Simulation summary

Calculations on CaMgVO4F (space group C2/c) with DFT (r2SCAN) yield a square root of the a-axis mean-square displacement of F at 298 K of 0.116 Å, a u_rms(F) along b at 298 K of 0.086 Å and an rms thermal displacement of F atoms parallel to c at 298 K of 0.079 Å.